Task: estimate the r²SCAN+rVV10 result for Pd substituting for Ni in Ni2SiO4 (space group Fd-3m) (1 in 8).
Answer: substitution energy 2.8 eV

Q: What does SG4 give for Sb substituting for V (12-fold site) in V5S4 (space group I4/m) (1 in 15) (remark: doubtful: it includes the strain energy of another functional's geometry)?
A: The substitution energy is 4.2 eV.

Q: What does MACE-MPA-0 (machine-learned potential) give for O substituting for N (site 2 of 2) in Al8C3N4 (space group R-3m) (1 in 12)?
A: The substitution energy is -1.4 eV.

Q: What does DFT (PBEsol) give for Pd substituting for Cu (site 1 of 2) in Cu6ZnGa (space group P-6m2) (1 in 18)?
A: The substitution energy is -0.7 eV.

Task: estimate the DFT (PBEsol) result for Co at the Ni position (site 1 of 2) in Hf$_2$TiPd$_2$Ni$_2$Sb$_4$ (space group P1) (1/6 substitution).
Answer: substitution energy 0.2 eV

Task: estimate the r2SCAN meta-GGA result for a substitutional Na atom in body-centered cubic molybdenum (1/32 substitution) (remark: doubtful).
Answer: substitution energy 3.2 eV

Q: What does DFT (PBEsol) give for Sb at the Al position in H-phase Ti$_2$AlC (1/8 substitution)?
A: The substitution energy is -0.7 eV.

Task: estimate the r²SCAN+rVV10 result for Mo substituting for Nb in FeNbGe2 (space group P4/nmm) (1 in 8) (remark: doubtful: it includes the strain energy of another functional's geometry).
Answer: substitution energy 1.1 eV

Task: estimate the r²SCAN+D3(BJ) result for Lu at the In position in β-indium(II) selenide (1/16 substitution).
Answer: substitution energy -1.4 eV

Task: estimate the PET-OMat-S (machine-learned potential) result for Sb substituting for Si (4-fold site) in IrNiSi4 (space group R-3m) (1 in 16).
Answer: substitution energy 1.5 eV

Q: What does MACE-MPA-0 (machine-learned potential) give for S-site As (site 5 of 6) in WVS3Te (space group P3m1, no. 156) (1 of 18 replaced) (remark: doubtful: it includes the strain energy of another functional's geometry)?
A: The substitution energy is 1.6 eV.

Q: What does r2SCAN meta-GGA give for Cd at the Al position (next to 6 Al, 4 Ni and 4 Ru) in RuRhNiAl$_3$ (space group P4mm) (1/12 substitution)?
A: The substitution energy is 2.4 eV.